DFT results

Calculations on SnCd<sub>3</sub>Se<sub>2</sub>Te<sub>2</sub> (Pm, no. 6) with rVV10 yield a calculated VBM–CBM gap of 0.00 eV.

Calculations on AlBNP (P-6m2, no. 187) with PBE+D3 yield a calculated VBM–CBM gap of 0.76 eV.

With PBE+U, we obtain for AgCrS<sub>2</sub> (R3m, no. 160) (-1% uniaxial strain parallel to [0001]) a calculated VBM–CBM gap of 0.91 eV.

Calculations on GeSi2N4 (Cc) (-1% uniaxial strain along [001]) with PBE+D3(BJ) yield a calculated VBM–CBM gap of 3.48 eV.

With DFT (LDA), we obtain for alpha-MoCl<sub>3</sub> (C2/m, no. 12) a calculated VBM–CBM gap of 0.86 eV.

With PW91, we obtain for Cd<sub>5</sub>S<sub>2</sub>Se<sub>2</sub>Te (I-4m2, no. 119) a calculated VBM–CBM gap of 0.36 eV.

Calculations on Ga<sub>3</sub>N<sub>2</sub>P (Imm2, no. 44) with mBJ yield a calculated VBM–CBM gap of 1.05 eV.

With GW (G0W0 from PBE), we obtain for Ge<sub>3</sub>Si<sub>5</sub> (Pmm2, no. 25) a calculated VBM–CBM gap of 0.86 eV.

Calculations on Zr<sub>5</sub>SiN<sub>8</sub> (R-3m, no. 166) (under an applied pressure of 10 GPa) with DFT-PBE yield a calculated VBM–CBM gap of 0.64 eV.

With PBE+D3, we obtain for PbBi (P-6m2, no. 187) a calculated VBM–CBM gap of 0.00 eV.

With PBE0@PBE, we obtain for In<sub>9</sub>Ga<sub>3</sub>Se<sub>6</sub>TeS<sub>5</sub> (P31m, no. 157) (-2% (0001) biaxial strain) a calculated VBM–CBM gap of 2.36 eV.

With HSE03, we obtain for Li<sub>3</sub>PS<sub>2</sub>Se<sub>2</sub> (Fmm2, no. 42) a calculated VBM–CBM gap of 2.60 eV.

With DFT-PBE, we obtain for ZnIn<sub>5</sub> (R32, no. 155) (+1% (0001) biaxial strain) a calculated VBM–CBM gap of 0.00 eV.

Calculations on YAlO<sub>3</sub> (R-3c, no. 167) with DFT-PBE yield a calculated VBM–CBM gap of 5.12 eV.

With HSE06@PBE, we obtain for Al<sub>3</sub>GaSb<sub>2</sub>As<sub>2</sub> (Fmm2, no. 42) (-0.8% (001) biaxial strain) a calculated VBM–CBM gap of 1.09 eV.

With DFT-PBEsol, we obtain for Ba2SnPbO6 (P4/mmm) a calculated VBM–CBM gap of 0.00 eV.